[transition-state theory on rev-vdW-DF2//r2SCAN+rVV10] fluorine-terminated (0001) surface of α-quartz SiO2 (9.7 F atoms per nm²), etch step (*O)SiF3 + H2O(g) → *OH + SiF3(OH)(g) (H2O breaking the last Si-O back bond; once the site has reacted with 1 HF), 1.44 nm² surface cell (remark: r2SCAN+rVV10 missed its lab check on barriers): log10 of the rate of crossing the barrier in s⁻¹ (from the gas at 1 Torr, per free site, 25 °C) = -11.1, log10 of the rate of crossing the barrier in s⁻¹ (from the gas at 1 Torr, per free site, 250 °C) = -5.7, log10 of the rate of crossing the barrier in s⁻¹ (from the gas at 1 Torr, per free site, 600 °C) = -2.7, log10 of the rate constant of crossing the barrier in s⁻¹ (from the adsorbed state, 25 °C) = -5.2, log10 of the rate constant of crossing the barrier in s⁻¹ (from the adsorbed state, 250 °C) = 1.7